Computed values

crystal & space group & system & theory & remark & result \\
\hline
SiH2Cl2 adsorbed on Ge(100)-(2×1), with one OH and one H on each dimer, and every OH on the same side of the row & - & coverage 0.78 per nm², reacted: split into SiOH2Cl2 (with OH from the surface, unbound) and H (on Ge), 1 Si-H bond opened & RPBE-D3//r²SCAN+rVV10 & not checked against measurements; other products may be lower & adsorption energy with surface reaction, referenced to the gas-phase molecule (exothermic negative) -1.37 eV \\
amorphous 2:1:1 indium-gallium-zinc oxide & - & O atom (bonded to 1 In and 2 Ga at 1.83 to 2.12 Å), undefected host, quenched structure no. 4 & HSE06 on r²SCAN geometries & such values missed their lab check; a learned potential made the glass & ¹⁷O quadrupolar coupling constant C_Q 4.10 MHz \\
wurtzite GaN & P63mc & interstitial F, charge 0, spin 1/2, about Cs symmetry, nucleus: N with 4 Ga at 1.93 to 1.97 Å, 2.72 Å from the atom with the most spin & DD-PBE0 on HSE06 geometries & this charge is never the stable one & isotropic part of the nitrogen-14 hyperfine tensor 14.3 MHz; ¹⁴N dipolar HFCC A_dip (A∥ = A_iso + 2A_dip) 4.48 MHz; ¹⁴N quadrupole coupling constant e²qQ/h 0.24 MHz; Voronoi spin population of the atom 0.082 electrons \\
wurtzite AlN co-doped with Ga (12.5% of cation sites) and La (12.5% of cation sites) & - & zero stress, one Al₃₆Ga₆La₆N₄₈ special quasirandom structure (SQS) & LDA & the same calculation in r2SCAN+rVV10 missed its lab check & ion-clamped dielectric constant perpendicular to c 5.51; ε∞ (E ∥ c) 5.63 \\
uncovered (111) face of copper & - & O atom (bonded to N) of intact adsorbed NO, surface coverage 1.14 nm⁻² & r²SCAN+rVV10 & - & length of the O–N bond 1.20 Å; vertical offset Δz from the highest non-H atom of the pre-adsorption surface 2.6 Å \\
bare α-Al2O3(0001) & - & reaction Al* + Hdmae(g) → Al(dmae)* + H* (on O) (dmae = 2-dimethylaminoethoxide) at a top Al atom (originally bonded to 3 O), 1.37 nm² cell & r²SCAN+rVV10 & not checked against measurements & energy change on ligand uptake -3.55 eV \\
non-crystalline InGaZnO₄ formed by cooling at 3 kelvin per picosecond & - & O atom (bonded to 3 In and 1 Ga at 1.83 to 2.34 Å), undefected host, quenched structure no. 3 & r2SCAN & such values missed their lab check; a learned potential made the glass & ¹⁷O quadrupolar coupling constant C_Q -2.66 MHz; asymmetry parameter η of the electric field gradient tensor 0.75 \\
RhAl (rhodium aluminide) & Pm3̄m & freestanding nanowire (growth direction [110], diameter 1.2 nm), modeled as a periodic Al₁₈Rh₁₈ cell of 36 atoms & PBEsol on rescaled r²SCAN geometries & this method missed its lab check on elements' work functions & workfunction ϕ 4.31 eV \\
slab model of the orthorhombic Pca21 ZrO₂ (100) surface (free-standing, 4 cation layers) & - & c-axis polarization, 2 H₂O added to each side of the slab, in-plane cell area 26 Å² & HSE06 on r²SCAN+rVV10 geometries & not checked against measurements & ΔE vs. bulk m-phase (P21/c) and free H₂O at 0 K 57.6 meV per cation; energy of the parent bulk crystal relative to the bulk monoclinic (P21/c) phase 62.7 meV per cation \\
CHNH2 adsorbed on Si-terminated ZrSi2(021) (axes c < a < b) & - & - & optB88-vdW//rev-vdW-DF2 & the same calculation in rev-vdW-DF2 missed its lab check & formation energy referenced to gas-phase CH₄, NH₃ and H₂ 0.68 eV \\
gas-phase dissociation Me2S2 → CH3SSCH2 + H & - & parent molecule: dimethyl disulfide & r²SCAN-D4//ωB97X-D3(BJ) & not checked against measurements & 0 K bond dissociation energy 3.83 eV \\
gaseous HfCpF2⁻ & - & singlet, anion of: (cyclopentadienyl)difluorohafnium & ωB97X-D3(BJ) & - & zero-point vibrational energy 2.349 eV \\